Calculated properties

Calculations on N_{Al} in wurtzite aluminum nitride (charge -3, spin 1/2, about C1 symmetry, nucleus: Al with 4 N at 1.81 to 1.90 Å, 2.89 Å from the atom with the most spin) with PBEsol on HSE06 geometries (remark: the sign means little, as η is near 1) yield a quadrupole coupling constant C_Q(²⁷Al) of 4.27 MHz.

Calculations on v_{O} in α-aluminum oxide (charge -1, spin 1/2, about C1 symmetry, nucleus: Al with 5 O at 1.83 to 2.05 Å, 3.61 Å from the atom with the most spin) with PBEsol on HSE06 geometries (remark: this charge is never the stable one) yield a quadrupole coupling constant C_Q(²⁷Al) of -8.28 MHz and a local spin population from Voronoi analysis of 0.194 electrons.